Computed values

With DFT (LDA), we obtain for Mo₄WAl (C2/m) (biaxial ε_∥ = +2%, (001) plane) a DOS near E_F (about ±0.2 eV) of 0.612 states/eV per atom.
Calculations on RbKNaP (P6₃mc) with DFT (LDA) yield a computed energy gap of 0.41 eV.
With v2-sregTM, we obtain for MgHgZn₃S₅ (Imm2) a hole conductivity effective mass (directional harmonic mean) of 0.494 m_0.
Calculations on BaPdAgGa (R3m) with SevenNet-0 (machine-learned potential) yield a lowest zone-center optical phonon frequency (negative if imaginary) of 53.87 cm-1.
With DFT (LDA), we obtain for cesium silver bismuth bromide (Cs₂AgBiBr₆) (Fm-3m) (+2.4% (001) biaxial strain, out-of-plane dimension fixed) a m_e* of 0.27 m_0.
Calculations on Pt₂CoPdNi₄Si₄ (Pmm2) with DFT (LDA) yield a DOS near E_F (about ±0.4 eV) of 0.358 states/eV per atom.
With DFT-r2SCAN, we obtain for Ba3ZrTi2O9 (Amm2) (at 6 GPa) a first-shell Zr bond distance (max.) of 2.090 Å and a relative volume variation of -3.197 %.
Calculations on Sn₄SbAs₂ (Ama2) with DFT-r2SCAN (remark: doubtful: it includes the strain energy of another functional's geometry) yield a relative energy E_rel (reference: I-42m ordering) of 28.53 meV/atom.
Calculations on CsRbAg₆Te₄ (C2/m) (uniaxially strained by +1.6% along [001]) with DFT (LDA) yield a m_e* of 0.41 m_0.
With SevenNet-0 (machine-learned potential), we obtain for CuIn₂Bi (R3m) (+2.4% (0001) biaxial strain, out-of-plane dimension fixed) an energy difference ΔE with respect to the unstrained lattice of 8.252 meV/atom and a ⟨σ_∥⟩ (tension positive) of 2.048 GPa.
With PBEsol+SOC, we obtain for Fe₅Mn₃ (I4/mmm) a net magnetic moment μ of 1.63 Bohr magnetons per atom.
Calculations on RuW₃Ni₂Co₂Al₈ (Fmmm) with r2SCAN+rVV10 yield a volume per atom of 13.0 Å³/atom.
With DFT-HSE06, we obtain for Pt₂Pd₃Cu (P4/mmm) (+1.6% strain along the [100] axis, no transverse cell relaxation) a DOS near E_F (about ±0.2 eV) of 0.930 states/eV per atom.
With DFT-HSE06, we obtain for Ga4PAsSb2 (Amm2) (at 1.5 GPa) a first-shell Ga bond distance (max.) of 2.605 Å and a relative volume variation of -2.230 %.
With HSE06+D3, we obtain for C₄H₁₀N₄Se₂ (P-1) (at 4 GPa) a volume per atom of 8.8 Å³/atom.
With r2SCAN+rVV10, we obtain for Co₄CdIn₃ (P4/mmm) a DOS near E_F (about ±0.2 eV) of 0.520 states/eV per atom.